DFT results

Crystal, System, Theory, Remark, Result
Si2H6(ads) → 2 SiH3(ads) on Mo(110) with 8.9 preadsorbed Cl atoms per nm², A = 1.12 nm², optB88-vdW//rev-vdW-DF2, "not checked against measurements; an adsorbed state may be short-lived; the layer rearranges into a higher form than its reference, and a lower one may exist", reaction energy for separately adsorbed reactants and products 0.95 eV
clean Ru(0001), "reaction HfCl4 → HfCl3* + Cl* at a full inhibitor layer of 2,2,6,6-tetramethyl-3,5-heptanedione (enol) (bound by Hthd → C11H19O2* + ½ H2; 1.9 per nm²), supercell area of 1.57 nm²", rev-vdW-DF2//r2SCAN+rVV10, "not checked against measurements; other bonds change too; the inhibitors move aside, over an unknown barrier", energy change of reaction from isolated reactants to adsorbed products -2.78 eV